Calculated properties

Q: What does r2SCAN with spin–orbit coupling give for valence-band holes in Li4(BH4)(NH2)3 (space group I213) (remark: The holes are so heavy that they may hop rather than move in bands, which the calculation assumes)?
A: The thermopower S with 1e+18 carriers/cm³ at 900 K is 857 μV/K, the thermopower S with 1e+19 carriers/cm³ at 900 K is 658 μV/K, the thermopower S with 1e+20 carriers/cm³ at 900 K is 460 μV/K and the thermopower S with 1e+21 carriers/cm³ at 900 K is 262 μV/K.

Task: estimate the HSE06 with spin–orbit coupling result for holes in MgCd2ZnO4 (space group Imma).
Answer: thermopower S with 1e+18 carriers/cm³ at 900 K 826 μV/K, thermopower S with 1e+19 carriers/cm³ at 900 K 628 μV/K, thermopower S with 1e+20 carriers/cm³ at 900 K 430 μV/K and thermopower S with 1e+21 carriers/cm³ at 900 K 234 μV/K

Task: estimate the HSE06 with spin–orbit coupling result for electron transport in BaGe2S5 (space group Fd-3m).
Answer: thermopower S with 1e+18 carriers/cm³ at 900 K -714 μV/K, thermopower S with 1e+19 carriers/cm³ at 900 K -516 μV/K, thermopower S with 1e+20 carriers/cm³ at 900 K -318 μV/K and thermopower S with 1e+21 carriers/cm³ at 900 K -129 μV/K

Q: What does r2SCAN with spin–orbit coupling give for electrons in Bi3O3S (space group R-3) (remark: The undoped crystal's own electrons and holes change the coefficient by 10 μV/K or more up to 10²¹ per cm³ at 300 K, up to 10²¹ at 600 K and up to 10²¹ at 900 K, and the second set's often at heavier doping and lower temperature too. Those values, of which some even have their sign reversed, hang on the overlap, and on giving electrons and holes the same relaxation time. r2SCAN can close a real gap. HSE06 gives these bands no gap)?
A: The thermopower S with 1e+18 carriers/cm³ at 900 K is 6 μV/K, the thermopower S with 1e+19 carriers/cm³ at 900 K is 6 μV/K, the thermopower S with 1e+20 carriers/cm³ at 900 K is 6 μV/K and the thermopower S with 1e+21 carriers/cm³ at 900 K is 4 μV/K.

Q: What does r2SCAN with spin–orbit coupling give for electron transport in Cs3CdCl5 (space group I4/mcm)?
A: The thermopower S with 1e+18 carriers/cm³ at 900 K is -566 μV/K, the thermopower S with 1e+19 carriers/cm³ at 900 K is -368 μV/K, the thermopower S with 1e+20 carriers/cm³ at 900 K is -181 μV/K and the thermopower S with 1e+21 carriers/cm³ at 900 K is -27 μV/K.

Task: estimate the r2SCAN with spin–orbit coupling result for electrons in ZnGaAlTe4 (space group I-4).
Answer: thermopower S with 1e+18 carriers/cm³ at 900 K -551 μV/K, thermopower S with 1e+19 carriers/cm³ at 900 K -357 μV/K, thermopower S with 1e+20 carriers/cm³ at 900 K -187 μV/K and thermopower S with 1e+21 carriers/cm³ at 900 K -96 μV/K

Task: estimate the r2SCAN with spin–orbit coupling result for valence-band holes in lithium hexafluoroplatinate(IV) (Li2PtF6) (space group P42/mnm) (remark: The holes are so heavy that they may hop rather than move in bands, which the calculation assumes).
Answer: thermopower S with 1e+18 carriers/cm³ at 900 K 859 μV/K, thermopower S with 1e+19 carriers/cm³ at 900 K 661 μV/K, thermopower S with 1e+20 carriers/cm³ at 900 K 462 μV/K and thermopower S with 1e+21 carriers/cm³ at 900 K 260 μV/K

Task: estimate the HSE06 with spin–orbit coupling result for electron transport in LiAlB14 (space group Imma).
Answer: thermopower S with 1e+18 carriers/cm³ at 900 K -597 μV/K, thermopower S with 1e+19 carriers/cm³ at 900 K -400 μV/K, thermopower S with 1e+20 carriers/cm³ at 900 K -210 μV/K and thermopower S with 1e+21 carriers/cm³ at 900 K -66 μV/K

Q: What does HSE06 with spin–orbit coupling give for holes in AgZrF5 (space group Immm)?
A: The thermopower S with 1e+18 carriers/cm³ at 900 K is 822 μV/K, the thermopower S with 1e+19 carriers/cm³ at 900 K is 624 μV/K, the thermopower S with 1e+20 carriers/cm³ at 900 K is 425 μV/K and the thermopower S with 1e+21 carriers/cm³ at 900 K is 224 μV/K.

Q: What does r2SCAN with spin–orbit coupling give for electron transport in magnesium metavanadate (MgV2O6) (space group C2/c) (remark: The electrons are so heavy that they may hop rather than move in bands, which the calculation assumes)?
A: The thermopower S with 1e+18 carriers/cm³ at 900 K is -861 μV/K, the thermopower S with 1e+19 carriers/cm³ at 900 K is -663 μV/K, the thermopower S with 1e+20 carriers/cm³ at 900 K is -465 μV/K and the thermopower S with 1e+21 carriers/cm³ at 900 K is -266 μV/K.

Task: estimate the r2SCAN with spin–orbit coupling result for electron transport in InGa2Sb3 (space group Cc) (remark: The undoped crystal's own electrons and holes change the coefficient by 10 μV/K or more up to 10¹⁸ per cm³ at 600 K and up to 10¹⁹ at 900 K, and the second set's often at heavier doping and lower temperature too. Those values hang on the gap, and on giving electrons and holes the same relaxation time. r2SCAN usually makes a gap too narrow. HSE06 gives these bands a gap of 0.40 eV).
Answer: thermopower S with 1e+18 carriers/cm³ at 900 K -168 μV/K, thermopower S with 1e+19 carriers/cm³ at 900 K -237 μV/K and thermopower S with 1e+20 carriers/cm³ at 900 K -176 μV/K

Q: What does HSE06 with spin–orbit coupling give for electron transport in MgSn2O3 (space group Pnma)?
A: The thermopower S with 1e+18 carriers/cm³ at 900 K is -622 μV/K, the thermopower S with 1e+19 carriers/cm³ at 900 K is -426 μV/K, the thermopower S with 1e+20 carriers/cm³ at 900 K is -242 μV/K and the thermopower S with 1e+21 carriers/cm³ at 900 K is -110 μV/K.

Q: What does HSE06 with spin–orbit coupling give for valence-band holes in KNaTiO3 (space group C2/c)?
A: The thermopower S with 1e+18 carriers/cm³ at 900 K is 824 μV/K, the thermopower S with 1e+19 carriers/cm³ at 900 K is 626 μV/K, the thermopower S with 1e+20 carriers/cm³ at 900 K is 428 μV/K and the thermopower S with 1e+21 carriers/cm³ at 900 K is 240 μV/K.

Task: estimate the HSE06 with spin–orbit coupling result for valence-band holes in thallium bismuth telluride (TlBiTe2) (space group R-3m).
Answer: thermopower S with 1e+18 carriers/cm³ at 900 K 1 μV/K, thermopower S with 1e+19 carriers/cm³ at 900 K 40 μV/K, thermopower S with 1e+20 carriers/cm³ at 900 K 172 μV/K and thermopower S with 1e+21 carriers/cm³ at 900 K 104 μV/K

Q: What does r2SCAN with spin–orbit coupling give for electron transport in Ba3P3N7 (space group P2/c)?
A: The thermopower S with 1e+18 carriers/cm³ at 900 K is -750 μV/K, the thermopower S with 1e+19 carriers/cm³ at 900 K is -551 μV/K, the thermopower S with 1e+20 carriers/cm³ at 900 K is -353 μV/K and the thermopower S with 1e+21 carriers/cm³ at 900 K is -153 μV/K.

Task: estimate the r2SCAN with spin–orbit coupling result for electron transport in LuSBr (space group Pmmn).
Answer: thermopower S with 1e+18 carriers/cm³ at 900 K -750 μV/K, thermopower S with 1e+19 carriers/cm³ at 900 K -552 μV/K, thermopower S with 1e+20 carriers/cm³ at 900 K -357 μV/K and thermopower S with 1e+21 carriers/cm³ at 900 K -179 μV/K

Task: estimate the HSE06 with spin–orbit coupling result for electron transport in MgZrPt2Sb2 (space group I-42d).
Answer: thermopower S with 1e+18 carriers/cm³ at 900 K -27 μV/K, thermopower S with 1e+19 carriers/cm³ at 900 K -315 μV/K, thermopower S with 1e+20 carriers/cm³ at 900 K -214 μV/K and thermopower S with 1e+21 carriers/cm³ at 900 K -143 μV/K

Task: estimate the r2SCAN with spin–orbit coupling result for valence-band holes in germanium(IV) sulfate (Ge(SO4)2) (space group C2/c) (remark: The holes are so heavy that they may hop rather than move in bands, which the calculation assumes).
Answer: thermopower S with 1e+18 carriers/cm³ at 900 K 909 μV/K, thermopower S with 1e+19 carriers/cm³ at 900 K 710 μV/K, thermopower S with 1e+20 carriers/cm³ at 900 K 512 μV/K and thermopower S with 1e+21 carriers/cm³ at 900 K 314 μV/K

Task: estimate the r2SCAN with spin–orbit coupling result for electron transport in SrLa2O4 (space group Cmcm).
Answer: thermopower S with 1e+18 carriers/cm³ at 900 K -629 μV/K, thermopower S with 1e+19 carriers/cm³ at 900 K -431 μV/K, thermopower S with 1e+20 carriers/cm³ at 900 K -238 μV/K and thermopower S with 1e+21 carriers/cm³ at 900 K -83 μV/K

Q: What does HSE06 with spin–orbit coupling give for electron transport in SrV2F12 (space group P-4m2) (remark: The electrons are so heavy that they may hop rather than move in bands, which the calculation assumes)?
A: The thermopower S with 1e+18 carriers/cm³ at 900 K is -864 μV/K, the thermopower S with 1e+19 carriers/cm³ at 900 K is -665 μV/K, the thermopower S with 1e+20 carriers/cm³ at 900 K is -467 μV/K and the thermopower S with 1e+21 carriers/cm³ at 900 K is -269 μV/K.

Q: What does HSE06 with spin–orbit coupling give for valence-band holes in foordite (tin niobate)?
A: The thermopower S with 1e+18 carriers/cm³ at 900 K is 670 μV/K, the thermopower S with 1e+19 carriers/cm³ at 900 K is 472 μV/K, the thermopower S with 1e+20 carriers/cm³ at 900 K is 276 μV/K and the thermopower S with 1e+21 carriers/cm³ at 900 K is 99 μV/K.

Q: What does HSE06 with spin–orbit coupling give for electron transport in ScCuSi (space group Pnma)?
A: The thermopower S with 1e+18 carriers/cm³ at 900 K is 4 μV/K, the thermopower S with 1e+19 carriers/cm³ at 900 K is 3 μV/K, the thermopower S with 1e+20 carriers/cm³ at 900 K is 1 μV/K and the thermopower S with 1e+21 carriers/cm³ at 900 K is -22 μV/K.

Q: What does r2SCAN with spin–orbit coupling give for electron transport in Hg2GeSiP4 (space group I-4)?
A: The thermopower S with 1e+18 carriers/cm³ at 900 K is -525 μV/K, the thermopower S with 1e+19 carriers/cm³ at 900 K is -338 μV/K, the thermopower S with 1e+20 carriers/cm³ at 900 K is -176 μV/K and the thermopower S with 1e+21 carriers/cm³ at 900 K is -86 μV/K.

Task: estimate the r2SCAN with spin–orbit coupling result for valence-band holes in KAuSe2 (space group P4/mbm) (remark: The undoped crystal's own electrons and holes change the coefficient by 10 μV/K or more up to 10¹⁹ per cm³ at 900 K, and the second set's often at heavier doping and lower temperature too. Those values, of which some even have their sign reversed, hang on the gap, and on giving electrons and holes the same relaxation time. r2SCAN usually makes a gap too narrow. HSE06 gives these bands a gap of 1.60 eV).
Answer: thermopower S with 1e+18 carriers/cm³ at 900 K -35 μV/K, thermopower S with 1e+19 carriers/cm³ at 900 K 501 μV/K, thermopower S with 1e+20 carriers/cm³ at 900 K 350 μV/K and thermopower S with 1e+21 carriers/cm³ at 900 K 174 μV/K

Task: estimate the r2SCAN with spin–orbit coupling result for electron transport in rocksalt strontium selenide (space group Fm-3m).
Answer: thermopower S with 1e+18 carriers/cm³ at 900 K -634 μV/K, thermopower S with 1e+19 carriers/cm³ at 900 K -436 μV/K, thermopower S with 1e+20 carriers/cm³ at 900 K -243 μV/K and thermopower S with 1e+21 carriers/cm³ at 900 K -86 μV/K

Task: estimate the HSE06 with spin–orbit coupling result for valence-band holes in Al2GeTe (space group I-42d).
Answer: thermopower S with 1e+18 carriers/cm³ at 900 K 654 μV/K, thermopower S with 1e+19 carriers/cm³ at 900 K 457 μV/K, thermopower S with 1e+20 carriers/cm³ at 900 K 270 μV/K and thermopower S with 1e+21 carriers/cm³ at 900 K 117 μV/K

Q: What does HSE06 with spin–orbit coupling give for valence-band holes in Ba3MgPtO6 (space group R-3c) (remark: The holes are so heavy that they may hop rather than move in bands, which the calculation assumes)?
A: The thermopower S with 1e+18 carriers/cm³ at 900 K is 797 μV/K, the thermopower S with 1e+19 carriers/cm³ at 900 K is 598 μV/K, the thermopower S with 1e+20 carriers/cm³ at 900 K is 400 μV/K and the thermopower S with 1e+21 carriers/cm³ at 900 K is 199 μV/K.

Task: estimate the HSE06 with spin–orbit coupling result for valence-band holes in CN (space group Pnnm).
Answer: thermopower S with 1e+18 carriers/cm³ at 900 K 588 μV/K, thermopower S with 1e+19 carriers/cm³ at 900 K 391 μV/K, thermopower S with 1e+20 carriers/cm³ at 900 K 201 μV/K and thermopower S with 1e+21 carriers/cm³ at 900 K 65 μV/K

Task: estimate the r2SCAN with spin–orbit coupling result for holes in AgIn(SeO4)2 (space group C2/m) (remark: The undoped crystal's own electrons and holes change the coefficient by 10 μV/K or more up to 10¹⁸ per cm³ at 900 K, and the second set's often at heavier doping and lower temperature too. Those values hang on the gap, and on giving electrons and holes the same relaxation time. r2SCAN usually makes a gap too narrow. HSE06 gives these bands a gap of 2.76 eV; The holes are so heavy that they may hop rather than move in bands, which the calculation assumes).
Answer: thermopower S with 1e+18 carriers/cm³ at 900 K 745 μV/K, thermopower S with 1e+19 carriers/cm³ at 900 K 616 μV/K, thermopower S with 1e+20 carriers/cm³ at 900 K 418 μV/K and thermopower S with 1e+21 carriers/cm³ at 900 K 216 μV/K

Task: estimate the r2SCAN with spin–orbit coupling result for electron transport in Ag3(NO3)2(N3) (space group Cmc21).
Answer: thermopower S with 1e+18 carriers/cm³ at 900 K -768 μV/K, thermopower S with 1e+19 carriers/cm³ at 900 K -570 μV/K, thermopower S with 1e+20 carriers/cm³ at 900 K -372 μV/K and thermopower S with 1e+21 carriers/cm³ at 900 K -174 μV/K

Task: estimate the r2SCAN with spin–orbit coupling result for electron transport in orthorhombic strontium plumbate (remark: The undoped crystal's own electrons and holes change the coefficient by 10 μV/K or more up to 10¹⁸ per cm³ at 900 K, and the second set's often at heavier doping and lower temperature too. Those values hang on the gap, and on giving electrons and holes the same relaxation time. r2SCAN usually makes a gap too narrow. HSE06 gives these bands a gap of 1.36 eV).
Answer: thermopower S with 1e+18 carriers/cm³ at 900 K -490 μV/K, thermopower S with 1e+19 carriers/cm³ at 900 K -373 μV/K and thermopower S with 1e+20 carriers/cm³ at 900 K -188 μV/K

Task: estimate the r2SCAN with spin–orbit coupling result for electron transport in Ca2MgAs2 (space group Cmc21).
Answer: thermopower S with 1e+18 carriers/cm³ at 900 K -567 μV/K, thermopower S with 1e+19 carriers/cm³ at 900 K -371 μV/K, thermopower S with 1e+20 carriers/cm³ at 900 K -190 μV/K and thermopower S with 1e+21 carriers/cm³ at 900 K -83 μV/K